Ca2BrF2 (P4/nmm); HSE06+D3; ρ_calc 3.30 g/cm^3